crystal  symmetry  system  method  remark  defect formation energy [eV]
trigonal Pt₂PdF₉  P321  V_F[0] (next to 2 Pt), 36-atom cell, from the pure elements  SG4  doubtful: it includes the strain energy of another functional's geometry  2.62
tetragonal Mg₂TaPd₉  P4/mmm  V_Pd[0] (site 2 of 4), 24-atom cell, from the pure elements  MS-PBEl  doubtful: it includes the strain energy of another functional's geometry  1.43
monoclinic HfGe₃O₈  C2/m  V_O[0] (site 3 of 3), 36-atom cell, from the pure elements  PBEsol  -  4.59
tetragonal Rb₂TeBr₄I₂  I4/m  Te_I[0], 36-atom cell, from the pure elements  GAM  doubtful: it includes the strain energy of another functional's geometry  1.82
Pd6BiO8  Fm-3m  neutral Bi-on-Pd antisite, 30-atom cell, from the pure elements  MACE-MPA-0 (machine-learned potential)  -  -1.13
monoclinic ZrTi₅C₆  C2/m  V_Ti[0] (site 2 of 3), 36-atom cell, from the pure elements  r2SCAN  -  9.14
tetragonal CaZn₂Al₂  I4/mmm  Ca_Al[0], 25-atom cell, from the pure elements  optB88-vdW  doubtful: it includes the strain energy of another functional's geometry  1.50
hexagonal Ti₄N₂PSb  P-6m2  V_Sb[0], 32-atom cell, from the pure elements  HSE06  doubtful: it includes the strain energy of another functional's geometry  1.18
orthorhombic Rb₂H₂SeO₂Cl₄  Cmc2₁  V_H[0] (site 1 of 2), 44-atom cell, from the pure elements  HSE06  doubtful: it includes the strain energy of another functional's geometry  3.12
HfRu3C  Pm-3m  neutral C vacancy, 40-atom cell, from the pure elements  r2SCAN  -  0.43
orthorhombic InAlSe₃  Cmc2₁  Se_Al[0], 30-atom cell, from the pure elements  SevenNet-l3i5+D3(BJ) (machine-learned potential)  -  2.87
orthorhombic Tl₂Cu₂SnSe₄  Fmm2  Tl_Sn[0], 36-atom cell, from the pure elements  HSE06  doubtful: it includes the strain energy of another functional's geometry  1.38
tetragonal TaW₈  I4/mmm  V_W[0] (next to 2 Ta and 6 W), 27-atom cell, Ta-rich  r²SCAN+D3(BJ)-ATM  doubtful  4.06
Li2MnTeO6  C2  neutral O vacancy (site 2 of 3), 30-atom cell, from the pure elements  HSE06  doubtful: the cell isn't fully relaxed  2.47
Ca4Au3Sb  I4/mmm  neutral Sb-on-Au antisite (8-fold site), 32-atom cell, from the pure elements  PBEsol  -  -0.64
Hf5IrNi2  Fmmm  neutral Ir vacancy, 32-atom cell, from the pure elements  r2SCAN  -  4.35
rhombohedral Mg₂CrMn₃S₈  R-3m  V_Mn[0], 28-atom cell, from the pure elements  PBEsol  -  2.25
HfAuAl  P-6m2  neutral Au-on-Hf antisite, 36-atom cell, from the pure elements  TM  doubtful: it includes the strain energy of another functional's geometry  1.45
Ti4GeC2P  P-6m2  neutral Ge interstitial, 32-atom cell, from the pure elements  optB86b-vdW  doubtful: it includes the strain energy of another functional's geometry  3.15
Sc6SnSe5  C2/m  neutral Sn-on-Se antisite (site 1 of 3), 36-atom cell, from the pure elements  SevenNet-l3i5 (machine-learned potential)  -  2.15
trigonal FrAg₃S₂  P-3m1  Agᵢ[0], 36-atom cell, from the pure elements  PBEsol  -  1.23
MgPt2Ga  P63/mmc  neutral Mg-on-Ga antisite, 32-atom cell, from the pure elements  PBEsol  -  0.27
NbMoO4  I-4m2  neutral Nb vacancy, 30-atom cell, from the pure elements  PET-MAD-S 1.6 (machine-learned potential)  -  3.74
rhombohedral Rh₃Ga₄  R-3m  V_Rh[0] (11-fold site), 28-atom cell, Rh-rich  HSE06  doubtful: it includes the strain energy of another functional's geometry  1.62
monoclinic Pd₃Ni₃Ag₂Sn₄  P2/m  V_Pd[0] (14-fold site), 24-atom cell, from the pure elements  r2SCAN  -  0.80
Pt5Al  P-62m  neutral Pt vacancy (next to 2 Al and 10 Pt), 36-atom cell, Al-rich  PBEsol  -  0.92
tetragonal RuCuAl₄  I4/mmm  Al_Ru[0], 24-atom cell, from the pure elements  PET-OMat-S (machine-learned potential)  -  2.69
CoAl6Si2  P31m  neutral Al-on-Si antisite, 27-atom cell, from the pure elements  r²SCAN+rVV10  doubtful: it includes the strain energy of another functional's geometry  0.40
tetragonal ZrFe₄Al₈  I4/mmm  Fe_Al[0] (12-fold site), 26-atom cell, from the pure elements  r2SCAN  doubtful  0.18
trigonal Zr₃IrRhNiAl₃  P3  V_Al[0], 27-atom cell, from the pure elements  r2SCAN  -  2.90
Ca2Ir4Ga3Sn  P-4m2  neutral Ir vacancy (site 1 of 3), 30-atom cell, from the pure elements  PBEsol  -  1.01
monoclinic In₃Ga₂AlSb₆  P2  Al_Ga[0], 24-atom cell, from the pure elements  WC  doubtful: it includes the strain energy of another functional's geometry  -0.09